Simulation summary

ωB97M-V/SMD//B3LYP-D4 gives the aqueous cleavage of the Al-O bond of Al(OH)2(H2O)-OSi(OH)3 (a cluster model of a silicate of Al) by HF (3 further explicit waters, etchant at 1 mol/L, a path on which the metal first binds the new group) (remark: this method missed its lab check; the metal has fewer neighbors than in many solids, so may react far more easily than its film; the metal may hold too few waters; ωB97M-V's barriers on metals are below measured ones; forms with a further bridge, which can be much lower, were left out) a continuum solvation component of the Gibbs free energy barrier at 25 °C of -10.7 kJ/mol, a zero-point energy contribution to the Gibbs free energy of activation at 25 °C of -6.4 kJ/mol, a ΔH$_{therm}$ contribution to ΔG‡(25 °C) of -1.2 kJ/mol and an entropy term (-TΔS) of the free energy barrier at 25 °C of 1.1 kJ/mol.